orthorhombic ordered Zr$_{0.25}$Hf$_{0.75}$Si$_{0.5}$Ge$_{0.5}$ (Pmm2) was studied in PET-OMat-S (machine-learned potential), where its formation energy equals -0.5 eV atom⁻¹.
orthorhombic PbZnSSe (Pmm2) was studied in PBEsol, where its formation energy equals -0.4 eV atom⁻¹.
Within PET-OMAD-S (machine-learned potential), trigonal B$_{2}$NP (P-3m1) (remark: doubtful: it includes the strain energy of another functional's geometry) is found to have a formation energy of 1.0 eV atom⁻¹.
Within WC, tetragonal BiSb (P4/mmm) (relaxed from P4/mmm) (remark: doubtful: it includes the strain energy of another functional's geometry) is found to have a formation energy of 0.1 eV atom⁻¹.
trigonal VWSSe$_{3}$ (P3m1) was studied in rev-vdW-DF2, where its formation energy equals -0.7 eV atom⁻¹.
Within PBE+U, cubic Zn$_{3}$Mn$_{4}$O$_{6}$F$_{6}$ (I-43m) is found to have a formation energy of -1.9 eV atom⁻¹.
tetragonal AlTaO$_{4}$ (P-4m2) was studied in PBE, where its formation energy equals -2.7 eV atom⁻¹.
Within r2SCAN, Pb3Nb2O8 (C2) is found to have a formation energy of -2.2 eV atom⁻¹.
Within PET-OMAD-S (machine-learned potential), rock-salt YSe (Fm-3m) is found to have a formation energy of -1.9 eV atom⁻¹.
Within PBE, tetragonal Ba$_{2}$TiSnO$_{6}$ (P4/mmm) (remark: doubtful: it includes the strain energy of another functional's geometry) is found to have a formation energy of -2.6 eV atom⁻¹.
Within PET-MAD-S 1.6+D3(BJ) (machine-learned potential), monoclinic InB$_{3}$N$_{2}$P$_{2}$ (P2$_{1}$/m) is found to have a formation energy of -0.1 eV atom⁻¹.
rhombohedral ordered Cd$_{0.5}$Hg$_{0.5}$S$_{0.5}$Te$_{0.5}$ (R3m) was studied in PBE, where its formation energy equals -0.3 eV atom⁻¹.
Within MS2, rhombohedral CoNi$_{3}$Sn$_{4}$ (R3) (remark: doubtful: it includes the strain energy of another functional's geometry) is found to have a formation energy of -0.1 eV atom⁻¹.
chalcopyrite MgSiN$_{2}$ (I-42d) was studied in MACE-MPA-0 (machine-learned potential), where its formation energy equals -1.2 eV atom⁻¹.
trigonal Ta$_{2}$Si$_{6}$CGe$_{7}$ (P3m1) was studied in PET-OMat-S (machine-learned potential), where its formation energy equals 0.4 eV atom⁻¹.
Gd4Pd3Bi8 (P-4m2) was studied in PBE+U, where its formation energy equals -0.6 eV atom⁻¹.
monoclinic ordered Sb$_{2}$S$_{1.5}$Se$_{1.5}$ (P2/m) was studied in PET-OMAD-S+D3(BJ) (machine-learned potential), where its formation energy equals -0.3 eV atom⁻¹.
SnMoS4 (Cm) was studied in PBE+D3(BJ), where its formation energy equals -0.4 eV atom⁻¹.
Within r2SCAN, SiGa (Fm-3m) (remark: doubtful: it includes the strain energy of another functional's geometry) is found to have a formation energy of 0.4 eV atom⁻¹.
NaBiS2 (P4/mmm) was studied in LDA, where its formation energy equals -0.7 eV atom⁻¹.
Within r2SCAN, trigonal AgAuSn$_{2}$ (P-3m1) (remark: doubtful: it includes the strain energy of another functional's geometry) is found to have a formation energy of -0.1 eV atom⁻¹.
Within PBEsol, tetragonal CdN$_{2}$ (I4/mmm) is found to have a formation energy of 0.4 eV atom⁻¹.
Within LDA, monoclinic ordered Sn$_{0.25}$Ge$_{0.75}$Te$_{0.25}$Se$_{0.75}$ (Pm) is found to have a formation energy of -0.2 eV atom⁻¹.
Within MACE-MPA-0 (machine-learned potential), hexagonal YRu$_{3}$AlSi (P6$_{3}$/mmc) is found to have a formation energy of -0.5 eV atom⁻¹.
orthorhombic VW$_{2}$MoSi$_{8}$ (Cmmm) was studied in PBEsol, where its formation energy equals -0.5 eV atom⁻¹.
tetragonal Ge$_{2}$HfSnO$_{6}$ (P4/mmm) was studied in SevenNet-l3i5 (machine-learned potential), where its formation energy equals -1.5 eV atom⁻¹.
Within PBEsol, Hg-1223 (HgBa$_{2}$Ca$_{2}$Cu$_{3}$O$_{8}$) is found to have a formation energy of -1.8 eV atom⁻¹.
InScSe3 (P63/mmc) was studied in PW91, where its formation energy equals -1.0 eV atom⁻¹.
LiPdSi2 (Cmcm) was studied in SCAN (remark: doubtful: it includes the strain energy of another functional's geometry), where its formation energy equals -0.3 eV atom⁻¹.
orthorhombic ordered Ga$_{0.75}$Al$_{0.25}$Sb$_{0.75}$As$_{0.25}$ (Amm2) was studied in MACE-MPA-0 (machine-learned potential), where its formation energy equals -0.2 eV atom⁻¹.
tetragonal Cs$_{2}$PbSnI$_{6}$ (P4/mmm) was studied in PET-OMAD-S (machine-learned potential), where its formation energy equals -1.1 eV atom⁻¹.
Within PBEsol, monoclinic Ag$_{2}$H$_{2}$OTe (Pm) is found to have a formation energy of -0.2 eV atom⁻¹.